Computed values

RPBE on rescaled rev-vdW-DF2 geometries predicts that a single Zr dopant replacing a host atom 3.9 Å under the Pd(100) surface (remark: the same calculation in rev-vdW-DF2 missed its lab check on pure metals) has a substitution energy of Zr for Pd relative to bulk Zr and bulk Pd of -3.84 eV.